Q: What does PBEsol give for the (001) facet of tetragonal Zr6C2N [P42/mnm, #136] (10.0 Å thick film)?
A: The specific surface energy is 2.7 J/m².

Q: What does LDA give for the (100) facet of tetragonal BaSrBiF2 [I4mm, #107] (4.1 Å thick film)?
A: The specific surface energy is 0.7 J/m².

Q: What does BEEF-vdW give for TaTiCo3Ru3 [Pm] (remark: doubtful: it includes the strain energy of another functional's geometry)?
A: The ΔE_mix vs. Pmm2 TaTiCo6 and Pmm2 TaTiRu6 is 16.66 meV per atom.

Q: What does PBEsol give for a neutral Co-on-Cr antisite in InCr4CoSe8 [F-43m] (28-atom cell)?
A: The DOS within ~0.4 eV of EF is 0.455 states/eV per atom, the spin polarization near the Fermi level is 70.94 %, the total magnetization of the cell is 16.8 Bohr magnetons and the maximum spin magnetic moment on a single atom is 2.914 Bohr magnetons.

Q: What does PBEsol give for neutral antisite Al on the Cd sublattice (AlCd) in tetragonal CdAl2Te4 [P-42m, #111] (28-atom supercell, referenced to the pure elements) (remark: doubtful)?
A: The ΔEf is 0.8 eV.

Q: What does HSE06+D3(BJ) give for a Sc-on-Ti substitution (ScTi) in rhombohedral TiSe2O6 [R3, #146] (1/4 substitution) (remark: doubtful: it includes the strain energy of another functional's geometry)?
A: The substitution energy is 1.0 eV.

Task: estimate the r²SCAN result for a neutral Br vacancy (VBr) (site 2 of 3) in monoclinic ordered La2Br2.5Cl0.5 [C2/m, #12] (30-site supercell).
Answer: DOS within ~0.4 eV of EF 0.527 states/eV per atom

Task: estimate the HSE06 result for tetragonal ordered In0.2Ga0.8Sb [I-4, #82].
Answer: computed band-gap energy 0.6 eV

Q: What does PBEsol give for the (11-20) facet of trigonal TlCrVI6 [P312, #149] (10.6 Å thick film)?
A: The ⟨dNN⟩ is 2.744 Å, the separation of the film's two opposite outermost atomic planes is 10.45 Å and the smallest interatomic separation is 2.635 Å.

Task: estimate the PBEsol result for monoclinic Sc3BiS6 [P21/m, #11].
Answer: harmonic mean of the directional hole effective masses 0.702 m₀

Q: What does PBEsol give for a Cd-on-Zn substitution (CdZn) (11-fold site) in orthorhombic Ir2AuZn4 [Cmmm, #65] (1/16 substitution)?
A: The DOS within ~0.4 eV of EF is 0.313 states/eV per atom.

Task: estimate the r²SCAN result for the (100) facet of tetragonal U2Ir2Sn [P4/mbm, #127] (11.4 Å thick film).
Answer: DOS within ~0.2 eV of EF 1.117 states/eV per atom, spin polarization near the Fermi level 58.20 % and maximum spin magnetic moment on a single atom 2.409 Bohr magnetons

Task: estimate the PBEsol+DMFT result for Heusler ZrNi2Ga [Fm-3m].
Answer: long-time d-shell moment in the paramagnet (maximum over sites) 0.101 Bohr magnetons, maximum equal-time d-shell moment 1.015 Bohr magnetons and mass enhancement factor 1.280

Q: What does r2SCAN+SOC give for the (11-20) facet of hexagonal MgGa [P-6m2, #187] (6.3 Å thick film)?
A: The vacuum work function is 3.4 eV.

Task: estimate the rSCAN result for the (100) facet of tetragonal Y2VAsO8 [I-4m2, #119] (7.1 Å thick film).
Answer: electron affinity 3.9 eV

Q: What does HISS give for the (001) facet of tetragonal TaPt8 [I4/mmm, #139] (5.9 Å thick film) (remark: doubtful: it includes the strain energy of another functional's geometry)?
A: The specific surface energy is 2.4 J/m².